Within GGA-PBE, nitrogen replacing oxygen (N_O) (site 2 of 4) in monoclinic Ag2PdP2O7 (C2/c) (1 in 14) (remark: doubtful) is found to have a net spin moment of the cell of 0.929 μB and a largest spin moment on one atom of 0.172 μB. Neutral hydrogen at an interstitial site (H_i) in rhombohedral ZnZrI6 (R3) (32-atom cell) was studied in PBE+D3(BJ), where its net spin moment of the cell equals 1.001 μB and its largest spin moment on one atom equals 0.227 μB. Iron replacing aluminum (Fe_Al) (site 2 of 3) in triclinic Al3InGa2N6 (P1) (1 in 9) was studied in GGA-PBE, where its net spin moment of the cell equals 5 μB and its largest spin moment on one atom equals 3.444 μB. Within PBE+D3(BJ), arsenic replacing sulfur (As_S) (next to 3 In) in trigonal InGaSSe (P3m1) (1 in 8) (remark: doubtful: the moment doesn't fit the electron count, so bands are partly filled on this k-mesh) is found to have a net spin moment of the cell of 0.555 μB and a largest spin moment on one atom of 0.053 μB. A neutral vacancy on the magnesium sublattice (V_Mg) (site 5 of 5) in monoclinic Mg5ZnO6 (Cm) (36-atom cell) was studied in LDA, where its net spin moment of the cell equals 0.000 μB and its largest spin moment on one atom equals 0.000 μB. Within r²SCAN+rVV10, sodium replacing magnesium (Na_Mg) (site 2 of 2) in orthorhombic MgZnO2 (Pmmn) (25% Na) is found to have a net spin moment of the cell of 0.998 μB and a largest spin moment on one atom of 0.166 μB. Bismuth replacing hafnium (Bi_Hf) (site 1 of 2) in orthorhombic Hf3ZrO8 (Pmm2) (1 in 6) was studied in revPBE, where its net spin moment of the cell equals 0.999 μB and its largest spin moment on one atom equals 0.169 μB. Nitrogen replacing oxygen (N_O) (next to 1 Hf and 2 Ti) in monoclinic HfGeZrTiO8 (Pm) (6.25% N) was studied in GGA-PBEsol, where its net spin moment of the cell equals 1 μB. A neutral magnesium-on-lithium antisite (Mg_Li) in orthorhombic LiMgVO4 (Cmcm) (28-atom cell) was studied in GGA-PBE, where its net spin moment of the cell equals 1 μB and its largest spin moment on one atom equals 0.713 μB. Within LAK, a neutral Na vacancy in NaReO4 (C2/c) (24-atom cell) is found to have a net spin moment of the cell of 1 μB and a largest spin moment on one atom of 0.099 μB. Within GGA-PBE, carbon replacing nitrogen (C_N) (site 3 of 4) in trigonal InGa3N4 (P3m1) (25% C) (remark: doubtful) is found to have a net spin moment of the cell of 0.180 μB and a largest spin moment on one atom of 0.079 μB. A neutral As vacancy (site 2 of 5) in Ga2Al4PAs5 (P3m1) (36-atom cell) was studied in r²SCAN (remark: doubtful: the moment doesn't fit the electron count, so bands are partly filled on this k-mesh), where its net spin moment of the cell equals 0.864 μB and its largest spin moment on one atom equals 0.085 μB.